DFT results

HSE06 on r²SCAN+rVV10 geometries gives tetragonal (P42/nmc) HfO2 with Gd on 3.12% of the cation sites and Ta on 3.12% of the cation sites (stress-free, one quasi-random Hf30GdTaO64 cell) (remark: not checked against measurements; 4f levels left out) a highest filled level relative to the polar Pca21 phase's (aligned at the anions) of -0.14 eV and a lowest empty level relative to the polar Pca21 phase's (aligned at the anions) of 0.15 eV.

LAK on r²SCAN geometries predicts that an O atom (bonded to 1 In, 1 Ga and 1 Zn; 2.35 Å from the defect) at interstitial H (charge +1; as a hydroxyl; nearest metals Zn at 2.4 Å, In at 2.6 Å, In at 2.9 Å, In at 3.1 Å and Ga at 3.2 Å) in amorphous InGaZnO4 of low density (5.24 g/cm³) (remark: such values missed their lab check; a learned potential made the glass) has a quadrupole coupling C_Q of ¹⁷O of 3.97 MHz.

RPBE//rev-vdW-DF2 predicts that the elementary step C2H2* + * → CHC* + H* on Mo3Si(110) with Si termination (remark: not checked against measurements) has a reaction energy (each species adsorbed separately) of 0.75 eV.

transition-state theory on optB88-vdW//r²SCAN+rVV10 predicts that the reaction HfCl4 → HfCl3* + Cl* at a full inhibitor layer of (dimethylamino)dimethyl(octyl)silane (bound by SiMe2(nOct)(NMe2) → SiC11H26N* + CH3*; 1.3 per nm²) on bare W(110) (1.48 nm² cell, gas at 10 Pa) (remark: not checked against measurements; from a constrained structure, not a true saddle; the top may be a constrained point on the way into the layer; with estimated vibrations) has a Arrhenius activation energy of the reaction from the adsorbed state (250 °C) of 0.64 eV, a log10 of the rate constant of the reaction from the adsorbed state in s⁻¹ (250 °C) of 5.9, a log10 of the reverse rate constant in s⁻¹ (250 °C) of 0.8 and a log10 of the forward rate per site in s⁻¹, ignoring the reverse reaction (250 °C) of -0.3.

rev-vdW-DF2 predicts that SiCl(CH3)3_ads on nickel (111) (remark: this method missed its lab check) has an adsorption energy (negative if bound) of -0.57 eV and a formation energy (against CH4(g), SiH4(g), HCl(g) and H2(g)) of -0.92 eV.

rev-vdW-DF2 on r²SCAN+rVV10 geometries predicts that one Ne atom in a-SiO2 with a low mass density (one amorphous cell, at the diffusion path's bottleneck, nearest atom 3.08 Å from its center in the gas-free matrix, minimum penetrant–matrix distance Ne–O 3.08 Å) (remark: not checked against measurements; the glass is a bond-switching model; the barrier is only a lower bound for its path; a lower path may be missing; the top is approximate, as no saddle converged) has a barrier to permeation (highest point of the easiest path through the glass, relative to the free gas) of -0.05 eV and a barrier to diffusion (highest point of the easiest path through the glass, relative to the lowest site) of 0.04 eV.

PBEsol + non-self-consistent spin-orbit coupling on rescaled r²SCAN geometries gives WSi2 (I4/mmm) (remark: not checked against measurements) a bulk ballistic conductance per area at 300 K (along [100]) of 0.131 ×10¹⁵ S/m².

scalar-relativistic LDA predicts that a single gas-phase pair of neutral I and Pt atoms (lowest electronic state found, relative to the separated-atom limit) (remark: not checked against measurements; lacks spin-orbit coupling, which matters here) has an interaction energy (2 Å apart) of -1.816 eV and an interaction energy (2.2 Å apart) of -3.747 eV.

r²SCAN gives a Si dangling bond (backed by two Si and one Ge, a centre of the Pb family) near the interface of SiO2/Si0.75Ge0.25(001) interface with the Si0.75Ge0.25 strained to Si (0.9 Å into the Si0.75Ge0.25 from interface 1, total charge +1, reaction: Si-H + H in a bond of the channel → bare Si + H2) (remark: one path at one site in one model; the reactants have a lower arrangement; a lower spin state wasn't relaxed; only H's modes are counted; the same calculation in HSE06 missed its lab check) a zero-point correction to the forward barrier (with hydrogen) of -0.060 eV, a zero-point correction to the forward barrier (with deuterium) of -0.042 eV, a zero-point correction to the reverse barrier (with hydrogen) of -0.028 eV, a zero-point correction to the reverse barrier (with deuterium) of -0.020 eV, a zero-point correction to the reaction energy (with hydrogen) of -0.032 eV and a zero-point correction to the reaction energy (with deuterium) of -0.023 eV.

r²SCAN on r²SCAN+rVV10 geometries predicts that intact adsorbed HNMe2 on Ru(0001), with a quarter layer of O in hcp hollows (2×2) (coverage 0.99 per nm²) has a work function with the adsorbate of 4.21 eV.

rev-vdW-DF2 predicts that the CH3C/MoSi2(110) adlayer (tetragonal, Mo/Si-terminated substrate) (in-plane cell area 1.25 nm²) (remark: not checked against measurements; the surface itself rearranges; at best metastable in rev-vdW-DF2; a forced packing, past saturation) has a mean formation energy per adsorbate (11.2 per nm², against CH4(g) and H2(g)) of 2.70 eV.

rev-vdW-DF2 predicts that the BH2N(C(CH3)(NCH(CH3)2))(CH(CH3)2) adsorbate on the (111) face of copper (remark: this method missed its lab check on binding energies) has a harmonic free energy of adsorption at 10 Pa (200 °C) of 0.49 eV, a harmonic free energy of adsorption at 10 Pa (300 °C) of 0.82 eV and a harmonic free energy of adsorption at 10 Pa (400 °C) of 1.14 eV.

rev-vdW-DF2//r²SCAN+rVV10 gives the reaction H* + H* → H2(g) (recombinative desorption) at neighbouring atoms of two dimers in one row (Si-H and Si-H) on H-covered Si(001)-2×1, calculated in a cell of four dimers (A = 1.18 nm² per surface cell) (remark: r2SCAN+rVV10 missed its lab check on barriers) an activation barrier of 2.09 eV, a reverse barrier (from the adsorbed products) of -0.08 eV and an overall barrier (largest rise from any state to a later one, desorption included) of 2.25 eV.

PBE0-D3(BJ)//ωB97X-D3(BJ) gives the gas-phase ligand exchange RhF6 + SiH2Cl2 → RhClF5 + SiH2ClF (remark: not checked against measurements) a reaction enthalpy at 298 K of -76.8 kJ/mol.

r²SCAN+rVV10 gives a top Ni atom (originally bonded to 5 O) carrying 1 Me2amd (the surface has 1 H on its O atoms; Me2amd = N,N'-dimethylacetamidinate) on NiO (100) surface, no adsorbates (surface area of 1.38 nm² per cell) a Bader charge of the Ni atom of 1.24 e, a total Bader charge of the ligands of -0.58 e, an outward displacement of the Ni atom of 0.13 Å, a length of the Ni atom's shortest bond to the surface of 2.05 Å and a number of the Ni atom's remaining bonds to the surface of 4.

optB88-vdW//rev-vdW-DF2 predicts that surface-bound Zn(C2H5)(acac) on Co(0001) (acac: acetylacetonate) (remark: the same calculation in rev-vdW-DF2 missed its lab check; a bond is so stretched that an adsorbate may be little more than its pieces; some starts fell apart, so it may be short-lived) has an adsorption energy (negative if bound) of -1.67 eV and a formation energy (against Zn(s), CH4(g), H2O(g) and H2(g)) of 5.11 eV.

HISS predicts that O vacancy in amorphous In–Ga–Zn–O with a cation ratio In:Ga:Zn of 2:1:2 (independent structural model 7 with 161 atoms) (remark: a learned potential made the glass; not checked against measurements; corrected for the glass's own relaxation) has a transition level below conduction band (+2/0, between each charge's most stable site) of 0.07 eV.

PBEsol + Boltzmann transport with a constant relaxation time gives hexagonal Ni2SrGe (No. 194) (structure optimized with r2SCAN) (remark: the same calculation in r2SCAN missed its lab check on Hall coefficients for a constant mean free path; so anisotropic that a polycrystal's value can lie far from the mean) an ordinary weak-field Hall coefficient at 295 K (negative if electron-like) (field along a) of -0.497 ×10⁻¹⁰ m³/C, an ordinary weak-field Hall coefficient at 295 K (negative if electron-like) (field along c) of 0.861 ×10⁻¹⁰ m³/C and an ordinary weak-field Hall coefficient at 295 K (negative if electron-like) (averaged over directions) of -0.044 ×10⁻¹⁰ m³/C.

BEEF-vdW on rescaled rev-vdW-DF2 geometries gives B in place of one Si atom 4.6 Å below the Si/Ti-terminated C54-TiSi2(131) surface (axes a < b < c) (remark: the same calculation in rev-vdW-DF2 missed its lab check on pure metals) a substitution energy (B taken from gaseous BH3 minus 3/2 H2, Si returned to solid Si) of 0.78 eV.

HSE06 on r²SCAN geometries predicts that a Ga atom (bonded to 4 O; 3.91 Å from the defect) at interstitial H (charge -1; as a hydroxyl; nearest metals Zn at 2.5 Å, In at 2.7 Å, Ga at 2.8 Å, In at 2.8 Å and In at 3.0 Å) in amorphous In-Ga-Zn oxide (In:Ga:Zn = 1:3:2) (remark: such values missed their lab check; a learned potential made the glass; metals trap two of the electrons, and in HSE06 such forms are almost never as stable as charge +1; includes a lasting rearrangement of the glass) has a quadrupole coupling C_Q of ⁷¹Ga of 27.2 MHz.

RPBE gives Lu vacancy in LuSi (Cmcm) (remark: the same calculation in r2SCAN missed its lab check on diffusion in compounds) a migration barrier (along a) of 2.10 eV, an activation energy of diffusion, formation plus migration (along a, stoichiometric crystal at 300 °C) of 3.95 eV, a migration barrier (along b) of 2.72 eV, an activation energy of diffusion, formation plus migration (along b, stoichiometric crystal at 300 °C) of 4.57 eV, a migration barrier (along c) of 2.10 eV and an activation energy of diffusion, formation plus migration (along c, stoichiometric crystal at 300 °C) of 3.95 eV.

r²SCAN gives an O vacancy in a TiN(001)/amorphous Al2O3/TiN(001) stack (N = 8.6×10¹³ cm⁻², a-Al2O3 site coordinated to 3 Al, 8.7 Å from the electrode's outermost plane at interface 2) (remark: one site in one model) a charge state at the electrode's Fermi level of 0.00 e, a number of Bader electrons that the electrode gains from the defect of 0.00 and a shortest distance across the vacancy, Al-Al of 2.90 Å.

r²SCAN gives Nb substituting for Al at the (110) antiphase boundary in cubic AlRu (No. 221) (R = 1/2[1-11], after in-plane sliding away from the ideal structure) (remark: not checked against measurements) a segregation energy (on the site nearest the fault plane, negative if bound) of 0.109 eV and a segregation energy (on the lowest site near the fault, negative if bound) of -0.001 eV.

HSE06 ΔSCF on r²SCAN+rVV10 geometries gives a surface O atom (bonded to 3 Al; accepting an H bond from O; 2.9 Å below the adsorbate-free surface's top heavy atom) beside intact adsorbed SiH2I2 on amorphous Al2O3 surface at a coverage of 7.2 OH per nm² (surface coverage 0.90 nm⁻²) (remark: its lab check passed, but had no case like this; one small patch, and a learned potential made the glass; the surface is metastable, as it has a lower form; partly dissociated, with a bond stretched by over 18%; a bond of the surface opens) a core-level O 1s binding energy (from the vacuum level of the adsorbate-free surface, calibrated to one measured line) of 536.04 eV and a core-level O 1s binding-energy shift (relative to the substrate's own line) of 0.05 eV.